Computed values

1. TaTiAl10 [No. 148], -1.5% biaxial strain in the (11-20) plane: EAM (force field) cell volume per atom 16.8 Å³ per atom